gaseous WH2(O)2 was studied in ωB97X-D3(BJ), where its total dipole moment equals 2.79 D. Al(CH3CH(CH2)CH3)3 adsorbed on Al-terminated RuAl(100) precovered with 2.5 (Cp) per nm² (A = 1.61 nm²) was studied in rev-vdW-DF2, where its total net Bader charge summed over the adsorbate atoms equals -0.02 e, its adsorption-induced work function change equals 0.25 eV and its ω_max of the adsorbate (harmonic) equals 2998 cm^-1. A Zn atom (neighbours O at 1.93, 1.94 and 2.01 Å; H at 1.68 Å; nearest metal Zn at 3.03 Å; 1.68 Å from the defect) at an O vacancy holding one H (charge +1; as H on metal; the missing O was bonded to 2 In and 2 Zn; nearest metals Zn at 1.9 Å, Zn at 1.9 Å, In at 2.1 Å, In at 2.5 Å and Zn at 3.7 Å) in amorphous indium gallium zinc oxide with an atomic ratio of In:Ga:Zn = 3:1:1 was studied in r2SCAN (remark: such values missed their lab check; a learned potential made the glass), where its electric quadrupole interaction constant C_Q(⁶⁷Zn) equals -8.9 MHz and its quadrupolar asymmetry parameter η_Q equals 0.51. A Si atom (in C4H13N2Si; bonded to H and 2 N, and to Ge of the surface) of the adsorbed product of the step Ge-H* + SiH(NMe2)3 → Ge-SiH(NMe2)2* + HNMe2 on Ge(100)-(2×1), with one H on each dimer atom (coverage 0.78 per nm²) was studied in PBEsol ΔSCF on r²SCAN+rVV10 geometries (remark: its lab check passed, but had no case like this; the product may have lower forms), where its binding energy E_b of the silicon 2p3/2 level with respect to the vacuum level of the surface without adsorbates (calibrated to one measured line) equals 104.94 eV. Mg on Ga's site in β-Ga2O3 (C2/m) (on the 4i site with 6 O neighbours at a mean 2.00 Å) was studied in r2SCAN, where its QTAIM charge of the Mg atom with the defect in the +1 charge state equals 1.76 e. Within ωB97M-V/SMD//B3LYP-D4, aqueous-phase Si–C scission by NH2O⁻ in the Si(OH)F2-CH2SiH3 cluster model of SiC or SiCO (microsolvated by 3 extra waters, 1 mol/L etchant, associative route) (remark: this method missed its lab check) is found to have a ΔG‡ at 25 °C (maximum rise in G from the reactants or any prior on- or off-path minimum) of 118.4 kJ/mol, a base-10 logarithm of the per-bond Eyring rate in s⁻¹ at 25 °C and an etchant concentration of 1 mol L⁻¹ of -8.0 and a base-10 logarithm of the second-order rate constant per bond in L/(mol·s) from the Eyring equation at 25 °C and infinite dilution of 0.1. An Al atom (in AlClHO; bonded to O and Cl, and to 2 O of the surface) of the adsorbed product of the step O-AlCl2* + H2O → O-AlCl(OH)* + HCl (earlier: AlCl3 monomer binds at O-H and loses Cl as HCl) on La2O3(0001) (hexagonal, hydroxylated, 10.0 OH/nm²) (adsorbed at a surface density of 0.83 × 10¹⁴ per cm²) was studied in r²SCAN on r²SCAN+rVV10 geometries (remark: one of several forms of this termination; the surface is metastable, as it has a lower form; the product may have lower forms), where its Bader charge on Al in the ground state equals 2.45 e. the elementary step CH2CNCH* → CH2CN* + CH* on CoSi2(110) with mixed Co/Si termination was studied in harmonic transition-state theory on RPBE//rev-vdW-DF2, where its log10 of the rate constant of the forward reaction in s⁻¹ at 200 °C equals 2.5, its log10 of the rate constant of the forward reaction in s⁻¹ at 300 °C equals 4.4, its log10 of the rate constant of the forward reaction in s⁻¹ at 400 °C equals 5.8 and its base-10 logarithm of the per-site reverse rate constant in s⁻¹ at 300 °C and unit coverages equals 3.1.